{"formula": "Ir2NiO6", "sg": "#136", "case": "(1 0 1) facet, 8.0 Å slab", "xc": "BEEF-vdW", "remark": "doubtful: it includes the strain energy of another functional's geometry", "surface energy σ [J/m^2]": 1.91}
{"formula": "Co2PdNi", "sg": "#187", "case": "(11-20) facet, 3.8 Å slab", "xc": "r²SCAN", "surface energy σ [J/m^2]": 2.10}
{"formula": "SrAgBi", "sg": "P4/nmm", "case": "(001) surface, 22.5 Å film", "xc": "r²SCAN+D3(BJ)", "remark": "doubtful: it includes the strain energy of another functional's geometry", "surface energy σ [J/m^2]": 0.49}
{"formula": "MnIrCoAl", "sg": "F-43m", "case": "(110) surface, 6.2 Å film", "xc": "r²SCAN", "remark": "doubtful", "surface energy σ [J/m^2]": 2.29}